Calculated properties

Calculations on Cr2MnAg2S6 (No. 12) with PET-OMat-S (machine-learned potential) yield an incompressibility of 43 GPa.
With DFT-r2SCAN, we obtain for rutile IrO2 an incompressibility of 299 GPa.
With PET-OMAD-S (machine-learned potential), we obtain for Y6As5Bi (No. 12) an incompressibility of 73 GPa.
With DFT-PBEsol, we obtain for SnPtSc2 (No. 11) an incompressibility of 104 GPa.
With PET-OMAD-S (machine-learned potential), we obtain for V2TaSi6 (No. 21) an incompressibility of 177 GPa.
With DFT-r2SCAN, we obtain for Co3Pt (No. 69) an incompressibility of 205 GPa.
With PET-MAD-S 1.6 (machine-learned potential), we obtain for ordered LiAl0.25Ga0.75Se2 (No. 119) an incompressibility of 41 GPa.
Calculations on ZnBeTe2 (No. 156) with DFT-PBEsol yield an incompressibility of 54 GPa.
Calculations on ordered In0.2Ga0.6Al0.2Sb (No. 8) with DFT-PBEsol yield an incompressibility of 50 GPa.
With DFT-PBEsol, we obtain for AlIn2As2Sb (No. 119) an incompressibility of 55 GPa.
With SevenNet-l3i5 (machine-learned potential), we obtain for IrMn2Si (No. 216) an incompressibility of 231 GPa.
Calculations on Mg3ZnGa4 (Immm) with DFT-PBEsol yield an incompressibility of 53 GPa.
With DFT-PBEsol, we obtain for Y2Ir3Ga (P63/mmc) an incompressibility of 180 GPa.
Calculations on GaGeSe (C2/m) with rVV10 yield an incompressibility of 37 GPa.
With DFT-r2SCAN, we obtain for ordered Hf0.75Ti0.25RhSi (No. 6) an incompressibility of 202 GPa.
With DFT-PBEsol, we obtain for In2Ga2S5Se (C2) an incompressibility of 81 GPa.
Calculations on Sc3Mo4 (I4/mmm) with MACE-MPA-0 (machine-learned potential) yield an incompressibility of 112 GPa.
Calculations on Mo4W2Ta (No. 107) with PET-MAD-S 1.6 (machine-learned potential) yield an incompressibility of 193 GPa.
Calculations on Ag2Mg4Ca (No. 136) with PET-OMAD-S (machine-learned potential) yield an incompressibility of 44 GPa.
With DFT-r2SCAN, we obtain for ordered Ba0.5Sr1.5CuSi2O7 (No. 8) an incompressibility of 95 GPa.
Calculations on Co2Ru5 (No. 166) with PET-OMat-S (machine-learned potential) yield an incompressibility of 250 GPa.
Calculations on Zn4AgPd5 (No. 123) with DFT-PBEsol yield an incompressibility of 164 GPa.
With DFT-PBEsol, we obtain for InPdPtLa (No. 187) an incompressibility of 105 GPa.
Calculations on CaBaSrNSb (No. 47) with DFT-PBEsol yield an incompressibility of 49 GPa.